First-principles data

transition-state theory with Eckart tunneling on CCSD(T)//ωB97X-D3(BJ) run on ligand redistribution SiH₂I₂(g) + AlH₃(g) → SiH₃I(g) + AlH₂I(g) (remark: not checked against measurements; overstated, as the saddle lies below the reactants; its basis overbinds saddles with such heavy atoms, so the barrier is probably too low) finished: base-10 logarithm of the limiting high-pressure rate constant k∞ in cm³ molecule⁻¹ s⁻¹ at 100 °C = -14.3, base-10 logarithm of the limiting high-pressure rate constant k∞ in cm³ molecule⁻¹ s⁻¹ at 200 °C = -14.1, base-10 logarithm of the limiting high-pressure rate constant k∞ in cm³ molecule⁻¹ s⁻¹ at 300 °C = -14.0, base-10 logarithm of the limiting high-pressure rate constant k∞ in cm³ molecule⁻¹ s⁻¹ at 400 °C = -13.9
DFT-LDA run on Pca2_1 HfO₂:(Al,Ti) with 6.25% Al and 3.12% Ti on the cation sublattice and 1.56% charge-compensating V_O on the O sublattice, zero stress, single Hf₂₉Al₂TiO₆₃ SQS, homogeneous polarization switching via Pbcm, O ions crossing the cation planes (remark: not checked against measurements) finished: ferroelectric switching barrier = 143.0 meV per formula unit, ΔE between final and initial polarization states, E_final − E_initial, with dopants kept on their original sites = 11.3 meV per formula unit, Ps along c (ΔP/2) = 72.3 μC cm⁻²